Computed values

| Formula | System | Method | Remark | Result |
|---|---|---|---|---|
| amorphous multicomponent oxide with In, Ga and Zn cations in a mole ratio of 2:1:2 | In atom (neighbours O at 2.03, 2.04, 2.10, 2.22 and 2.53 Å; nearest metal Zn at 3.04 Å; 2.27 Å from the defect) at an O vacancy (charge +2; the missing O was bonded to 2 In and 2 Zn; nearest metals Zn at 1.8 Å, In at 2.3 Å, Zn at 2.9 Å, In at 2.9 Å and Zn at 3.2 Å) | r²SCAN ΔSCF | not checked against measurements; a learned potential made the glass; without the cell's charged background, about 0.2 eV higher per unit of positive charge | ΔBE(In 3d) relative to the In mean in the defect-free film 0.14 eV |
| amorphous InGaZnO4 (cooled at 3 K/ps) | In atom (neighbours O at 2.00, 2.05 and 2.27 Å; H at 1.81 Å; nearest metal Zn at 3.25 Å; 1.81 Å from the defect) at an O vacancy holding two H (charge 0; as two H on metals; the missing O was bonded to 2 In and 1 Zn; nearest metals In at 2.0 Å, In at 2.1 Å, Zn at 2.2 Å, Ga at 2.9 Å and Zn at 3.3 Å) | LAK ΔSCF on r²SCAN geometries | not checked against measurements; a learned potential made the glass | ΔBE(In 3d) relative to the In mean in the defect-free film 0.48 eV |
| amorphous In-Zn oxide (In:Zn = 1:1) | In atom (with a share of the trapped electrons; neighbours O at 2.18, 2.21, 2.27, 2.35 and 2.41 Å; nearest metal Zn at 2.71 Å; 2.0 Å from the defect) at an O vacancy (charge 0; the missing O was bonded to 2 In and 3 Zn; nearest metals Zn at 1.7 Å, In at 2.0 Å, Zn at 2.2 Å, Zn at 2.6 Å and In at 2.6 Å) | r²SCAN ΔSCF | not checked against measurements; a learned potential made the glass | ΔBE(In 3d) relative to the In mean in the defect-free film -0.34 eV |
| amorphous In-Ga-Zn oxide (In:Ga:Zn = 2:1:3) | In atom (with a share of the trapped electrons; neighbours O at 2.08, 2.21, 2.26, 2.28 and 2.37 Å; nearest metal Ga at 2.80 Å; 1.86 Å from the defect) at an O vacancy (charge 0; the missing O was bonded to 1 In, 1 Ga and 2 Zn; nearest metals Ga at 1.7 Å, In at 1.9 Å, Zn at 2.0 Å, Zn at 2.6 Å and Ga at 2.8 Å) | r²SCAN ΔSCF | not checked against measurements; a learned potential made the glass; it may ionize in a larger cell | ΔBE(In 3d) relative to the In mean in the defect-free film -0.64 eV |
| indium zinc oxide (amorphous, 5 In per 1 Zn) | In atom (neighbours O at 2.01, 2.04, 2.09 and 2.10 Å; nearest metal In at 3.16 Å; 2.5 Å from the defect) at interstitial H (charge +1; as a hydroxyl; nearest metals In at 2.5 Å, In at 2.7 Å, In at 2.8 Å, In at 2.8 Å and In at 2.9 Å) | HSE06 ΔSCF on r²SCAN geometries | not checked against measurements; a learned potential made the glass; without the cell's charged background, about 0.2 eV higher per unit of positive charge | ΔBE(In 3d) relative to the In mean in the defect-free film 0.24 eV |
| indium zinc oxide (amorphous, 1 In per 2 Zn) | In atom (with a share of the trapped electrons; neighbours O at 2.14, 2.15 and 2.17 Å; nearest metal Zn at 2.63 Å; 1.3 Å from the defect) at an O vacancy (charge 0; the missing O was bonded to 1 In and 3 Zn; nearest metals In at 1.3 Å, Zn at 1.7 Å, Zn at 2.4 Å, Zn at 2.6 Å and Zn at 3.5 Å) | HSE06 ΔSCF on r²SCAN geometries | not checked against measurements; a learned potential made the glass | ΔBE(In 3d) relative to the In mean in the defect-free film 0.27 eV |
| c-In2O3 | vanadium dopant on an In site, charge +2, on the In site with 6 O at 2.13 to 2.23 Å, atom: In with 6 O at 2.10 to 2.33 Å, 3.8 Å from the defect | PBEsol ΔSCF on r²SCAN geometries | such values missed their lab check, which had only other elements | In 3d core-level shift relative to the same site in the perfect crystal 0.73 eV; In 3d core-level binding energy shift relative to the average over In sites in the perfect crystal 0.75 eV |
| amorphous multicomponent oxide with In, Ga and Zn cations in a mole ratio of 2:1:1 | In atom (neighbours O at 2.03, 2.05, 2.07, 2.19 and 2.52 Å; nearest metal Ga at 3.07 Å; 3.07 Å from the defect) at interstitial H (charge +1; as a hydroxyl; nearest metals Zn at 2.5 Å, In at 2.5 Å, In at 2.6 Å, Ga at 2.7 Å and In at 3.1 Å) | LAK ΔSCF on r²SCAN geometries | not checked against measurements; a learned potential made the glass; without the cell's charged background, about 0.2 eV higher per unit of positive charge | ΔBE(In 3d) relative to the In mean in the defect-free film 0.46 eV |